First-principles data

Task: estimate the r2SCAN result for orthorhombic Y6Ir5Au (Immm, orthorhombic).
Answer: position of the reflectivity dip 420 nm and R at the reflectance dip 34 %

Task: estimate the r2SCAN result for monoclinic EuZn2Sn2 (P2_1/m, monoclinic).
Answer: ρλ along the worst axis 189 ×10⁻¹⁶ Ω m²

Q: What does r2SCAN+U give for rhombohedral Fr2TlVF6 (R-3m, rhombohedral)?
A: The μ_V is 1.55 μ_B.

Q: What does r2SCAN give for monoclinic Y4Ga2Sn5 (P2/m, monoclinic)?
A: The volume-specific absorption cross-section σ_abs/V of a small sphere in H₂O (400–700 nm) is 14 μm²/μm³ and the volume-specific absorption cross-section σ_abs/V of a small sphere in H₂O (700–1350 nm) is 3.9 μm²/μm³.